compound, symmetry, case, method, result
BaCa2Mg, -, "(110) thin film, approximately 12 Å thick, indexed in the ordered unit cell, with Sr on the outermost Ca sites", PBEsol, work function 2.67 eV
tetragonal Ba4SbTe2Cl, I4/mmm, "(1 0 0) facet, slab thickness = 6.9 Å", HSE06, calculated smallest direct gap 1.534 eV
Ca2Ni4AlGa3, C222, -, PBEsol, E_f -0.41 eV atom⁻¹
MoPt4, I4/mmm, "Ag substituting for Pt (next to 12 Pt), 2.78% Ag", HISS, "near-Fermi-level density of states (DOS, window half-width ≈ 0.4 eV) 0.636 states/eV per atom"